an isolated pair of neutral Y and Xe atoms, lowest electronic state found, head-on collision, by centre-of-mass energy / scalar-relativistic ωB97M-V (remark: not checked against measurements) / distance of closest approach (at 1 eV): 2.679 Å / distance of closest approach (at 3 eV): 2.347 Å / distance of closest approach (at 10 eV): 1.987 Å / distance of closest approach (at 30 eV): 1.651 Å / distance of closest approach (at 100 eV): 1.288 Å / distance of closest approach (at 300 eV): 0.977 Å